DFT results

formula, case, functional, ground-state Bader charge of Ru [e], "Ru Bader charge (core-hole state, incl. hole charge) [e]", spread of the Ru 3d5/2 initial-state shifts across like atoms (highest minus lowest) [eV]
clean Ru(0001), "surface Ru atom (bonded to 9 Ru, and to O of the adsorbate; 0.1 Å above the adsorbate-free surface's top heavy atom; one of 3 alike) beside intact adsorbed Hf(OiPr)4, coverage 0.63 × 10¹⁴ cm⁻²", r2SCAN on r2SCAN+rVV10 geometries, 0.15, -0.14, 0.06